DFT results

| crystal | space group | case | method | result |
|---|---|---|---|---|
| N2 Sn3 Zn1 | #194 | - | PET-MAD-S 1.6 (machine-learned potential) | E_f 0.45 eV atom⁻¹ |
| Ba3FeTa2O9 | P-3m1 | -1.5% biaxial strain in the (0001) plane | r2SCAN+rVV10 | magnetization M 0.27 μB per atom |